Computed values

DFT-r2SCAN predicts that Sc₂GaGe in P2₁/m, monoclinic has a reflectivity for light of wavelength 450 nm of 44 %, a reflectivity for light of wavelength 550 nm of 46 %, a reflectivity for light of wavelength 633 nm of 40 % and a reflectivity for light of wavelength 650 nm of 39 %.
DFT-r2SCAN predicts that B2 YAu in Pm-3m has a reflectivity for light of wavelength 450 nm of 30 %, a reflectivity for light of wavelength 550 nm of 38 %, a reflectivity for light of wavelength 633 nm of 48 % and a reflectivity for light of wavelength 650 nm of 52 %.
DFT-r2SCAN predicts that SrYAg₁₀ in Pmmm, orthorhombic has a reflectivity for light of wavelength 450 nm of 60 %, a reflectivity for light of wavelength 550 nm of 76 %, a reflectivity for light of wavelength 633 nm of 80 % and a reflectivity for light of wavelength 650 nm of 80 %.
DFT-r2SCAN predicts that LaMgIrO6 in P312 has a reflectivity for light of wavelength 450 nm of 39 %, a reflectivity for light of wavelength 550 nm of 40 %, a reflectivity for light of wavelength 633 nm of 31 % and a reflectivity for light of wavelength 650 nm of 30 %.
DFT-r2SCAN gives NdNiGa₄ in Cmcm, orthorhombic a reflectivity for light of wavelength 450 nm of 59 %, a reflectivity for light of wavelength 550 nm of 59 %, a reflectivity for light of wavelength 633 nm of 61 % and a reflectivity for light of wavelength 650 nm of 61 %.
DFT-r2SCAN gives ScZrIn₆ in P4/mmm, tetragonal a reflectivity for light of wavelength 450 nm of 57 %, a reflectivity for light of wavelength 550 nm of 65 %, a reflectivity for light of wavelength 633 nm of 63 % and a reflectivity for light of wavelength 650 nm of 62 %.
DFT-r2SCAN predicts that MoNiPd₄ in P2/m, monoclinic has a reflectivity for light of wavelength 450 nm of 67 %, a reflectivity for light of wavelength 550 nm of 70 %, a reflectivity for light of wavelength 633 nm of 69 % and a reflectivity for light of wavelength 650 nm of 70 %.
DFT-r2SCAN predicts that Fe₄Ga in I4/m, tetragonal has a reflectivity for light of wavelength 450 nm of 52 %, a reflectivity for light of wavelength 550 nm of 53 %, a reflectivity for light of wavelength 633 nm of 54 % and a reflectivity for light of wavelength 650 nm of 55 %.
DFT-r2SCAN gives YPtCu in P-6m2 a reflectivity for light of wavelength 450 nm of 52 %, a reflectivity for light of wavelength 550 nm of 53 %, a reflectivity for light of wavelength 633 nm of 52 % and a reflectivity for light of wavelength 650 nm of 50 %.
DFT-r2SCAN gives BaHfIr in P4/nmm a reflectivity for light of wavelength 450 nm of 40 %, a reflectivity for light of wavelength 550 nm of 48 %, a reflectivity for light of wavelength 633 nm of 54 % and a reflectivity for light of wavelength 650 nm of 53 %.
DFT-r2SCAN gives Sc₂ZrAs₂ in P4/mbm, tetragonal a reflectivity for light of wavelength 450 nm of 39 %, a reflectivity for light of wavelength 550 nm of 44 %, a reflectivity for light of wavelength 633 nm of 45 % and a reflectivity for light of wavelength 650 nm of 45 %.
DFT-r2SCAN predicts that Zr4Co7Ge6 in Im-3m has a reflectivity for light of wavelength 450 nm of 50 %, a reflectivity for light of wavelength 550 nm of 53 %, a reflectivity for light of wavelength 633 nm of 54 % and a reflectivity for light of wavelength 650 nm of 54 %.